Task: estimate the SevenNet-0+D3(BJ) (machine-learned potential) result for BiTeF (#156) (uniaxially strained by -0.8% along [11-20]) (remark: doubtful: it relaxed to a cell whose proportions differ from the given one's by over 8%; without LO-TO splitting).
Answer: highest-frequency Γ mode without LO–TO splitting 172 cm⁻¹

Q: What does hybrid DFT (HSE06) give for K2NiF4-type Rb2MgF4 (uniaxially strained by +1% along [100]) (remark: without LO-TO splitting)?
A: The highest-frequency Γ mode without LO–TO splitting is 422 cm⁻¹.

Q: What does DFT-PBEsol give for HfTa2W3 (#35) (remark: without LO-TO splitting)?
A: The highest-frequency Γ mode without LO–TO splitting is 207 cm⁻¹.

Task: estimate the DFT-PBEsol result for Mg3HgO4 (Pmm2) (remark: without LO-TO splitting).
Answer: highest-frequency Γ mode without LO–TO splitting 600 cm⁻¹